DFT results

At the HSE06 hybrid DFT level, SmSnO [P4/nmm] shows a calculated electronic band gap of 0.00 eV.
At the HSE06 hybrid DFT level, orthorhombic In<sub>3</sub>B<sub>2</sub>As<sub>5</sub> [#44] (biaxially strained by -1.5% in the (100) plane) shows a calculated electronic band gap of 0.69 eV.
At the HSE03 level, trigonal SrMg<sub>5</sub>P<sub>4</sub> [#164] (+0.75% shear, axes [11-20] and [0001]) shows a calculated electronic band gap of 1.70 eV.
According to r2SCAN meta-GGA, rhombohedral Cd<sub>4</sub>HgSe<sub>2</sub>Te<sub>3</sub> [#160] (+2.4% [11-20] uniaxial strain) has a calculated electronic band gap of 0.26 eV.
According to DD-r²SCANH, C6H8N3O5Re [P-1] (at 6 GPa) has a calculated electronic band gap of 5.16 eV.
According to BEEF-vdW, cubic CoCu<sub>3</sub> [#221] (↑↑↓↓ spin order) has a calculated electronic band gap of 0.00 eV.
At the DFT (PBEsol) level, tetragonal Y<sub>2</sub>MnIr<sub>4</sub>As<sub>3</sub> [#115] (remark: not the ground state) shows a calculated electronic band gap of 0.00 eV.
According to GW (G0W0 from PBE), trigonal Al<sub>3</sub>CoNi [#156] has a calculated electronic band gap of 0.00 eV.